Simulation summary

[a mean-field microkinetic model on rev-vdW-DF2 (worse than guessing on published processes)] thermal ALD of TaN on N-terminated ε-TaN(10-11) from TaF5, then (CH3)2NNH2, doses: 10 Pa for 2 s then 100 Pa for 10 s, with 5 s purges (remark: this model missed its lab check; the model lacks some of a nitride's states, so a lack of growth may be false; no growth of TaN, with solid C favoured; that may be false, as this functional puts deposition too far uphill; not yet steady): net N growth per cycle at 300 °C = 0.00 atoms/nm², net Ta growth per cycle at 300 °C = 0.00 atoms/nm²